Computed values

Ba2AuNpS5 (Cmc21) by r²SCAN+rVV10 -> total ms (with SOC) 0.17 μB per formula unit
Rb2WMoN4 (I-4) by r2SCAN -> total ms (with SOC) 0.24 μB per formula unit
BaW6O18 (P6mm, no. 183) by r²SCAN+U -> total ms (with SOC) 0.58 μB per formula unit
Ni9Sn2Ge (P4/mmm, no. 123) by r2SCAN -> total ms (with SOC) 0.50 μB per formula unit